formula  case  theory  remark  Ru 3d5/2 core-level binding energy relative to E_F (calibrated against one experimental peak) [eV]  Ru 3d5/2 BE shift from the substrate signal [eV]
Ru(0001)-(2×2) with 0.25 ML of O in hcp sites  surface Ru atom (bonded to O and 9 Ru, and to Cl of the adsorbate; 1.1 Å below the adsorbate-free surface's top heavy atom; one of 2 alike) beside intact adsorbed HfCl4, at a coverage of 0.99/nm²  PBEsol ΔSCF on r2SCAN+rVV10 geometries  its lab check passed, but had no case like this  280.06  0.07